CoTeBr [No. 59] was studied in rVV10, where its min. optical phonon freq. at Γ (imag. as negative) equals 63.06 cm^-1.

Within SevenNet-0 (machine-learned potential), InAl2NP2 [Imm2] is found to have a min. optical phonon freq. at Γ (imag. as negative) of 98.68 cm^-1.

Within GGA-PBEsol, Hf2Ti4In3 intermetallic [No. 12] is found to have a min. optical phonon freq. at Γ (imag. as negative) of 56.34 cm^-1.

Sc2PtPdGa4 intermetallic [No. 38] was studied in GGA-PBEsol, where its min. optical phonon freq. at Γ (imag. as negative) equals 84.69 cm^-1.

Within PET-MAD-S 1.6 (machine-learned potential), BaIrGe (barium iridium germanide) [No. 198] is found to have a min. optical phonon freq. at Γ (imag. as negative) of 60.34 cm^-1.

CdSnSCl2 [No. 63] was studied in DFT-LDA, where its min. optical phonon freq. at Γ (imag. as negative) equals 46.40 cm^-1.

AgCu7 intermetallic [No. 139] was studied in GGA-PBEsol, where its min. optical phonon freq. at Γ (imag. as negative) equals 111.1 cm^-1.

Within GGA-PBEsol, RbNiInCl6 [P312] is found to have a min. optical phonon freq. at Γ (imag. as negative) of 57.18 cm^-1.

Within GGA-PBEsol, ordered In0.25Al0.75As0.5Sb0.5 [No. 156] is found to have a min. optical phonon freq. at Γ (imag. as negative) of 30.53 cm^-1.

Within GGA-PBEsol, LaTl5Te4 [C2/m] is found to have a min. optical phonon freq. at Γ (imag. as negative) of 21.60 cm^-1.

NbPd7 intermetallic [No. 139] was studied in GGA-PBEsol, where its min. optical phonon freq. at Γ (imag. as negative) equals 112.0 cm^-1.

Within PET-OMAD-S (machine-learned potential), Zr2ZnC (zirconium zinc carbide) [No. 63] is found to have a min. optical phonon freq. at Γ (imag. as negative) of 96.48 cm^-1.

Within PET-MAD-S 1.6 (machine-learned potential), MgCd4SeTe4 [Cm] is found to have a min. optical phonon freq. at Γ (imag. as negative) of 28.69 cm^-1.

Sr2Ag2In [P4/mbm] was studied in PET-MAD-S 1.6 (machine-learned potential), where its min. optical phonon freq. at Γ (imag. as negative) equals 33.86 cm^-1.

La2Fe2P2N [No. 12] was studied in GGA-PBEsol, where its min. optical phonon freq. at Γ (imag. as negative) equals 104.2 cm^-1.

Mg5Rh4Pt intermetallic [No. 123] was studied in PET-MAD-S 1.6 (machine-learned potential), where its min. optical phonon freq. at Γ (imag. as negative) equals 61.82 cm^-1.

TiCu2 intermetallic [No. 194] was studied in PET-OMat-S (machine-learned potential), where its min. optical phonon freq. at Γ (imag. as negative) equals 79.66 cm^-1.

Mn2CuAs2O8 [No. 2] was studied in GGA-PBEsol, where its min. optical phonon freq. at Γ (imag. as negative) equals 91.47 cm^-1.

Within PET-OMAD-S (machine-learned potential), Cs2PdS2 [Cmc21] is found to have a min. optical phonon freq. at Γ (imag. as negative) of 13.75 cm^-1.

Ca2Mg6Y [P6/mmm] was studied in GGA-PBEsol, where its min. optical phonon freq. at Γ (imag. as negative) equals 85.46 cm^-1.

Within PET-OMat-S (machine-learned potential), Sc4PdNi3 intermetallic [No. 166] is found to have a min. optical phonon freq. at Γ (imag. as negative) of 68.55 cm^-1.

Within MACE-MPA-0 (machine-learned potential), Fe6Co intermetallic [No. 148] is found to have a min. optical phonon freq. at Γ (imag. as negative) of 144.7 cm^-1.

Nb2RhAl3 intermetallic [No. 194] was studied in GGA-PBEsol, where its min. optical phonon freq. at Γ (imag. as negative) equals 94.31 cm^-1.

Y5ZrSb6 (yttrium zirconium antimonide) [No. 12] was studied in GGA-PBEsol, where its min. optical phonon freq. at Γ (imag. as negative) equals 63.01 cm^-1.

Within MACE-MPA-0 (machine-learned potential), Co2Pd2Ni [I4mm] is found to have a min. optical phonon freq. at Γ (imag. as negative) of 95.23 cm^-1.

Sc2RuGeSi [C2/m] was studied in PET-OMat-S (machine-learned potential), where its min. optical phonon freq. at Γ (imag. as negative) equals 103.0 cm^-1.

Within MACE-MPA-0 (machine-learned potential), Fe9Ge (iron germanide) [No. 12] is found to have a min. optical phonon freq. at Γ (imag. as negative) of 136.9 cm^-1.

Sc2PdGa3 [P63/mmc] was studied in GGA-PBEsol, where its min. optical phonon freq. at Γ (imag. as negative) equals 73.07 cm^-1.

NbMoS2Se2 [No. 8] was studied in rVV10, where its min. optical phonon freq. at Γ (imag. as negative) equals 111.8 cm^-1.

Within GGA-PBEsol, Nb5Mn4Ru intermetallic [No. 123] is found to have a min. optical phonon freq. at Γ (imag. as negative) of 52.64 cm^-1.

In2Al2PSb3 [Cm] was studied in PET-MAD-S 1.6 (machine-learned potential), where its min. optical phonon freq. at Γ (imag. as negative) equals 41.96 cm^-1.

Within MACE-MPA-0 (machine-learned potential), Ti5CrRh4 intermetallic [No. 123] is found to have a min. optical phonon freq. at Γ (imag. as negative) of 48.06 cm^-1.